Calculated properties

O4SiSr2 (Fddd)
functional: hybrid DFT (HSE06)
remark: doubtful
hole mass (harmonic mean over directions): 2.137 m_e

AsCs2Mg2P (P4mm)
functional: DFT (r2SCAN)
remark: doubtful
hole mass (harmonic mean over directions): 0.825 m_e

AlGa3InP5 (Cm)
functional: DFT (PBEsol)
Vickers hardness (empirical estimate): 6.975 GPa
longitudinal speed of sound in a polycrystal: 5.991 km/s
transverse speed of sound in a polycrystal: 3.411 km/s
elastic Debye temperature: 408.1 K

PtS6SnTi (P3m1)
functional: DFT (r2SCAN)
remark: doubtful: it includes the strain energy of another functional's geometry
energy of formation: -0.80 eV/atom

S4Se2Sn3 (C2/m), -3% uniaxial strain along [010]
functional: HSE06+D3(BJ)
calculated smallest direct gap: 1.875 eV
energy relative to the unstrained cell: 8.553 meV/atom
uniaxial stress, positive in tension: -4.110 GPa

GdOSi (C2/m), -2% uniaxial strain along [11-20]
functional: r²SCANh
net moment: 0.00 μB/atom

Mg2SeTe3Zn2 (Cm), on the lattice of Mg2Zn2STe3
functional: B3LYP
calculated band gap: 2.65 eV

Au3C (R-3m)
functional: MACE-MPA-0 (machine-learned potential)
shear modulus (Hill average): 16.05 GPa
Young's modulus (Hill average): 45.59 GPa
highest zone-centre vibration of the computed cell: 457.7 cm⁻¹
Poisson's ratio (Hill average): 0.420

Hf2AlSi2 (Immm)
functional: hybrid DFT (HSE06)
calculated band gap: 0.00 eV

Br4ClGa2I (Cm)
functional: r²SCAN+rVV10
energy of formation: -1.07 eV/atom

CdMgS2 (R3m), at 6 GPa
functional: DFT (r2SCAN)
lowest optical phonon at the zone centre (negative if imaginary): 51.83 cm⁻¹
mean lattice thermal conductivity at 300 K: 6.803 W/(m K)
lattice thermal conductivity across the c axis at 300 K: 7.741 W/(m K)
lattice thermal conductivity along the c axis at 300 K: 4.927 W/(m K)
mean lattice thermal conductivity at 300 K with a single isotope of each element: 6.925 W/(m K)

CsNaSb2Sn2 (P-3m1)
functional: SevenNet-l3i5 (machine-learned potential)
volume: 37.4 Å³/atom

MgCd3Hg2S6 (P3m1), +1.6% uniaxial strain along [11-20], other dimensions held
functional: BEEF-vdW
calculated smallest direct gap: 0.447 eV

GeMg6O8 (Fm-3m), at 3 GPa
functional: PBEsol+D3(BJ)
calculated band gap: 4.49 eV

RbP3 (I4/mcm)
functional: DFT (LDA)
calculated smallest direct gap: 0.880 eV

AgIn3Sb2Te2 (P-4m2), +3% biaxial strain in the (001) plane
functional: HISS+SOC
volume: 34.9 Å³/atom

wurtzite CdO (P63mc), +3% biaxial strain in the (10-10) plane
functional: vdW-DF3-opt2
lowest optical phonon at the zone centre (negative if imaginary): 49.51 cm⁻¹

CuInSn (R-3m)
functional: DFT (PBEsol)
density of states within about 0.2 eV of the Fermi level: 0.378 states/eV per atom
Drude plasma energy (mean over directions): 7.420 eV
Drude plasma energy (in the basal plane): 7.345 eV
Drude plasma energy (along c): 7.568 eV
resistivity times mean free path, ρλ (mean over directions): 10.31 10⁻¹⁶ Ω m²
resistivity times mean free path, ρλ (in the basal plane): 10.30 10⁻¹⁶ Ω m²

HfGeO4 (I41/a), -1.2% uniaxial strain along [100]
functional: HSE06+BSE
binding energy of the lowest direct exciton: 0.419 eV
energy of the lowest bright exciton: 5.902 eV
refractive index at 589 nm with excitons: 2.106

Au4Nb (I4/m), -2.4% uniaxial strain along [001], other dimensions held
functional: DFT (PBEsol)
density of states within about 0.2 eV of the Fermi level: 0.948 states/eV per atom
energy relative to the unstrained cell: 6.834 meV/atom
uniaxial stress, positive in tension: -5.519 GPa

antiperovskite Sr3SnO (Pm-3m)
functional: SevenNet-l3i5 (machine-learned potential)
energy of formation: -1.52 eV/atom

CSc2 (P-3m1)
functional: DFT (LDA)
volume: 17.0 Å³/atom

Ga4NbZr (F-43m)
functional: DFT (PBEsol)
volume: 15.9 Å³/atom

BiF5Sn (C2/c)
functional: WC
calculated band gap: 2.75 eV